(110) surface of GaP, otherwise clean, reaction AsH3(g) + Cl* → AsH2* + HCl(g) (exchange with a surface group; the molecule's H atom bonds to the surface group's Cl atom, and the rest of the molecule stays on the surface) at a surface Ga atom, adsorbate on an adjacent P: H, cell area: 1.25 nm² by r2SCAN+rVV10 (remark: charges from the smooth valence density) -> QTAIM charge on the reacting Ga atom at the transition state 0.88 e, QTAIM charge on the reacting Cl atom at the transition state -0.35 e, QTAIM charge on the reacting As atom at the transition state 0.18 e, QTAIM charge on the reacting H atom at the transition state 0.35 e
clean GaN(10-10), reaction NH3(g) → NH2* + H* (dissociative adsorption; NH2 goes to the Ga atom and H to the N atom) at two top atoms that face each other across a trough (bare Ga and bare N), 1.32 nm² cell by r2SCAN+rVV10 -> q_Bader of the reacting Ga atom at the TS 1.68 e, q_Bader of the reacting H atom at the TS 0.51 e
clean GaAs(111)A-(2×2) surface, reaction Al(CH3)3(g) → Al(CH3)2* + CH3* (dissociative adsorption; Al(CH3)2 goes to the As atom and CH3 to the Ga atom) at two bonded surface atoms (bare Ga and bare As), surface cell area 1.66 nm² by r2SCAN+rVV10 -> q_Bader of the reacting Ga atom at the TS 0.86 e, q_Bader of the reacting As atom at the TS -1.12 e, q_Bader of the reacting Al atom at the TS 2.30 e, q_Bader of the reacting C atom at the TS -0.49 e
α-cristobalite SiO2(101) slab with 4.9 single Si–OH groups per square nanometer of surface, reaction O-GaEt2* + H2O2 → O-GaEt(OEt)* + H2O (oxidant's insertion; following O-H* + GaEt3 → O-GaEt2* + C2H6; the grafted Ga is bonded to one O and one OH of the surface), 1.63 nm² surface cell by r2SCAN+rVV10 (remark: the saddle covers only a later part of the step; charges from the smooth valence density) -> QTAIM charge on the reacting Ga atom at the transition state 1.64 e, QTAIM charge on the reacting C atom at the transition state 0.53 e, QTAIM charge on the reacting H atom at the transition state 0.64 e